DFT results

## AlIn3 (space group I4/mmm)
GGA-PBEsol results
calculated density: 6.561 g/cc
mean bond length at the In site for 12-fold coordination: 3.226 Å
mean bond length at the Al site for 12-fold coordination: 3.226 Å

## NbTe4W (space group P-6m2), neutral Te vacancy (next to 3 Nb), pure-element reservoirs, 24-atom supercell
r²SCAN+rVV10 results
remark: doubtful: it includes the strain energy of another functional's geometry
defect formation enthalpy ΔH$_f$: 1.96 eV